ZnPdO2 (Pmna, No. 53), (010) plane strained biaxially by +2%, remaining dimensions unchanged by GGA-PBE => average nearest-neighbour interatomic distance 2.061 Å, d_min(Zn–first shell) 2.074 Å, maximum first-shell bond length around zinc 2.074 Å
WZ InP by PET-OMat-S (machine-learned potential) => isotropic shear modulus μ (Hill approximation) 31.41 GPa, VRH Young's modulus 79.72 GPa, second-order elastic constant C11 102.1 GPa, second-order elastic constant C12 41.42 GPa, second-order elastic constant C13 27.72 GPa, second-order elastic constant C33 120.0 GPa; vs measured: InP (F-43m): shear modulus = 33 GPa; InP (zincblende, F-43m): Young's modulus = 93.8 GPa (isotropic polycrystal average)
MgZn3O4 (P3m1, No. 156), -3% equibiaxial strain in (0001) by r²SCAN => electron effective mass m* 0.25 m0
ZrTi3O8 (C222), +1.5% uniaxial strain along [001] by revPBE => calculated energy gap 2.28 eV